{"compound": "non-crystalline Ga-Zn oxide of metal composition Ga:Zn = 2:1", "system": "Ga atom (bonded to 4 O; 3.11 Å from the defect) at interstitial H (charge -1; as H on metal; nearest metals Ga at 1.5 Å, Ga at 2.5 Å, Ga at 2.8 Å, Ga at 3.0 Å and Ga at 3.1 Å)", "method": "LAK on r²SCAN geometries", "remark": "such values missed their lab check; a learned potential made the glass; usually not the lowest form at this charge", "⁷¹Ga quadrupolar coupling constant C_Q [MHz]": -14.1}